Calculated properties

With HISS, we obtain for La2YMn4Sn4 (Immm, #71) (remark: not the ground state) a volume of 25 Å³ per atom.
With SevenNet-0 (machine-learned potential), we obtain for Ca2MnRh3 (R-3m) a volume of 18 Å³ per atom.
With HSE06, we obtain for Na4CuBr5 (R3m, #160) a volume of 33 Å³ per atom.
With HSE06, we obtain for Ti3HfCN3 (P4/mmm, #123) (remark: without LO-TO splitting) a highest zone-center phonon of 737 cm⁻¹.
Calculations on CdTiSi2O7 (C2, #5) (cell parameters taken from CdZrSi2O7) with HSE06 yield a calculated band gap of 4.2 eV.
Calculations on WAlGe (I4mm, #107) with LDA yield a density of states within about 0.2 eV of the Fermi level of 0.480 states/eV per atom and a mean Fermi velocity of 3.669 10⁵ m/s.
With HSE06, we obtain for AgCu3 (C2/m, #12) (-1.2% (001) biaxial strain) a calculated band gap of 0.0 eV.
Calculations on Cr4Ga (I4/m, #87) (cell parameters taken from Fe4Ga) with r2SCAN yield a density of states within about 0.2 eV of the Fermi level of 1.030 states/eV per atom.
With HSE06, we obtain for YVOSe2 (C2/m) (spins alternating (001) planes) a magnetic moment of 0.0 μB per atom.
With MACE-MPA-0 (machine-learned potential), we obtain for ZrAu2Al (P63/mmc, #194) a lowest optical phonon at the zone centre (negative if imaginary) of 51.06 cm⁻¹.
With WC, we obtain for HfCr4Al3 (P4/mmm, #123) a calculated band gap of 0.0 eV.
Calculations on WAs2 (Cmc21, #36) with PET-MAD-S 1.6 (machine-learned potential) yield a bulk modulus of 150 GPa.